| Compound | Space group | System | Functional | Remark | Result |
|---|---|---|---|---|---|
| delafossite LaCuO$_2$ | R$\bar{3}$m, No. 166 | biaxially strained by -3% in the (11$\bar{2}$0) plane | DFT-r2SCAN | doubtful | harmonic mean of the directional hole effective masses 1.899 mₑ |
| Li$_2$MnSiSe$_4$ | I$\bar{4}$2m, No. 121 | biaxially strained by +2.25% in the (001) plane | DFT-PBEsol | - | harmonic mean of the directional hole effective masses 0.634 mₑ; maximum atom-resolved spin moment 4.225 Bohr magnetons; elastic strain energy 4.101 meV per atom; avg. in-plane stress (+ = tension) 1.284 GPa |
| C$_3$H$_6$MoN$_2$O$_6$ | P2$_1$/m, No. 11 | at 1.5 GPa | DFT-HSE06 | doubtful | harmonic mean of the directional hole effective masses 4.197 mₑ |
| CuGa$_3$As$_2$Se$_2$ | P$\bar{4}$m2, No. 115 | - | DFT-r2SCAN | - | harmonic mean of the directional hole effective masses 0.134 mₑ; shear modulus (VRH average) 38.56 GPa; VRH Young's modulus 97.91 GPa; elastic stiffness constant C$_{11}$ 132.3 GPa; elastic stiffness constant C$_{12}$ 27.59 GPa |
| CaBAsO$_5$ | P3$_1$21, No. 152 | constrained to the CaBPO$_5$ lattice | DFT-r2SCAN | doubtful | harmonic mean of the directional hole effective masses 1.361 mₑ |
| Li4OBr2 | I4/mmm | +2% biaxial strain in the (110) plane, other dimensions held | DFT-PBEsol | - | harmonic mean of the directional hole effective masses 2.493 mₑ; elastic strain energy 2.856 meV per atom; avg. in-plane stress (+ = tension) 1.514 GPa |
| GeSe2 | I-42d | - | mBJ | doubtful | harmonic mean of the directional hole effective masses 0.675 mₑ |
| Ga$_2$AlAsSe$_3$ | Cm, No. 8 | - | DFT-PBEsol | - | harmonic mean of the directional hole effective masses 0.674 mₑ |
| Hf3TiO8 | P-4m2 | on the lattice of Hf3ZrO8 | SCAN | - | harmonic mean of the directional hole effective masses 1.518 mₑ |
| NaBa$_4$Ta$_3$O$_{12}$ | Im$\bar{3}$m, No. 229 | strained +1.5% in shear between [110] and [001] | DFT-PBEsol | doubtful | harmonic mean of the directional hole effective masses 3.242 mₑ |
| C$_{16}$H$_{10}$ZnN$_4$O$_2$ | P$\bar{1}$, No. 2 | under uniaxial strain of +1.2% in the [100] direction | rVV10 | doubtful | harmonic mean of the directional hole effective masses 3.201 mₑ |
| ordered Ba$_{1.5}$Sr$_{0.5}$GeO$_4$ | Amm2, No. 38 | - | mBJ | - | harmonic mean of the directional hole effective masses 2.105 mₑ |
| NaBaCdBi | F$\bar{4}$3m, No. 216 | - | DFT-PBEsol | doubtful | harmonic mean of the directional hole effective masses 0.126 mₑ |
| C$_4$H$_{12}$Br$_6$O$_4$Ta$_2$ | P$\bar{1}$, No. 2 | biaxially strained by -1.5% in the (001) plane | rVV10 | doubtful | harmonic mean of the directional hole effective masses 3.737 mₑ |
| MgLa$_2$SiO$_6$ | R$\bar{3}$, No. 148 | biaxially strained by -1.2% in the (0001) plane | DFT-PBEsol | - | harmonic mean of the directional hole effective masses 1.730 mₑ; elastic strain energy 3.932 meV per atom; avg. in-plane stress (+ = tension) -4.547 GPa |
| CsScS$_2$ | R$\bar{3}$m, No. 166 | - | LAK | - | harmonic mean of the directional hole effective masses 0.591 mₑ |